Formula, Space group, Case, Theory, Remark, "Marcus electron-capture barrier, q = 0 [eV]", "Classical h⁺ capture barrier (CCD curve crossing, q_initial = -1) [eV]", Hole capture barrier from Marcus theory (initial charge state -1) [eV]
wurtzite GaN, P63mc, "vacancy of Ga next to interstitial H, net spin 2 μB at charge 0 and 1 μB at charge -1", HSE06, "the spin is unsure; the carrier changes its orbital on the way; such barriers missed their lab check, and real ones can be far lower", 0.89, 0.81, 0.28